Computed values

ordered Cd<sub>0.25</sub>Mg<sub>0.75</sub>O (R-3m) was studied in DFT (PBEsol), where its bulk modulus B<sub>0</sub> equals 152 GPa.
molybdenum selenide (Mo<sub>4</sub>Se<sub>3</sub>) (R-3m) was studied in rVV10, where its average volume per atom equals 18 Å³ per atom.
Within r2SCAN meta-GGA, ordered Mg<sub>0.5</sub>Zn<sub>0.5</sub>Lu (P4/mmm) (constrained to the MgLa<sub>2</sub>Zn lattice) is found to have a lowest Γ-point phonon frequency excluding acoustic modes (imaginary reported as negative) of 56.61 cm-1, a phonon-limited basal-plane resistivity at 300 K of 31.71 uOhm cm, a 300 K lattice-scattering resistivity along c of 32.96 uOhm cm, an electron-phonon coupling constant λ of 0.479 and an electronic mean free path at T = 300 K of 5.181 nm.
ordered Na<sub>0.25</sub>Li<sub>0.75</sub>H (Pm-3m) was studied in DFT (PBEsol), where its isotropic aggregate V<sub>S</sub> equals 5.689 km s⁻¹ and its Θ<sub>D</sub> (elastic) equals 872.1 K.
In4PAs3 (P3m1) was studied in BEEF-vdW, where its lowest Γ-point phonon frequency excluding acoustic modes (imaginary reported as negative) equals 32.19 cm-1.
Within r2SCAN meta-GGA, barium oxide (BaO) (P4<sub>2</sub>/mnm) is found to have a calculated direct band gap of 2.217 eV. When BaO (NaCl type, Fm-3m) is measured, the smallest direct gap is 3.98 eV (single crystal, 2 K, direct gap at X point).
hafnium tantalum nickel silicide (HfTaNi<sub>4</sub>Si<sub>4</sub>) (Cmmm) (P = 5 GPa) was studied in PET-OMAD-S (machine-learned potential), where its average volume per atom equals 13 Å³ per atom.
calcium nickel silicide (CaNiSi<sub>2</sub>) (P6<sub>3</sub>/mmc) was studied in DFT (PBEsol), where its elastic tensor component C<sub>33</sub> equals 105.6 GPa, its elastic tensor component C<sub>44</sub> equals 56.96 GPa, its Poisson's ratio ν<sub>H</sub> in the Hill approximation equals 0.240, its speed of sound (longitudinal, polycrystalline) equals 6.559 km s⁻¹, its isotropic aggregate V<sub>S</sub> equals 3.837 km s⁻¹ and its Θ<sub>D</sub> (elastic) equals 494.3 K.
hafnium gallium sulfide (HfGaS) (P4/nmm) was studied in DFT (PBEsol), where its lowest Γ-point phonon frequency excluding acoustic modes (imaginary reported as negative) equals 89.34 cm-1, its phonon-limited basal-plane resistivity at 300 K equals 16.13 uOhm cm, its 300 K lattice-scattering resistivity along c equals 172.3 uOhm cm, its electron-phonon coupling constant λ equals 0.455 and its electronic mean free path at T = 300 K equals 7.661 nm.
Within HSE06 hybrid DFT, intermetallic Pt<sub>5</sub>Au (P4/mmm) (remark: doubtful: it includes the strain energy of another functional's geometry) is found to have a formation energy from the elements of 0.0 eV per atom.
Hf<sub>2</sub>Ti<sub>2</sub>CN<sub>3</sub> (Pmmm) was studied in DFT-LDA, where its DOS within ~0.2 eV of E<sub>F</sub> equals 0.344 states/eV per atom.
Within DFT-LDA, Nb2Mo3Si (Cmmm) is found to have a calculated bandgap energy of 0.0 eV.